First-principles data

r2SCAN gives a vacancy-ordered double perovskite Cs2MoCl6(111) slab (thickness t = 6.1 Å) (remark: doubtful: it includes the strain energy of another functional's geometry) an E_surf of 0.07 J m⁻².